First-principles data

K2ScBO4 (I-4) by HSE06 → theoretical smallest direct gap 5.502 eV
In5P2AsSb2 (I-4m2) by HSE06 → theoretical smallest direct gap 0.380 eV, hole mass (harmonic mean over directions) 0.078 m_e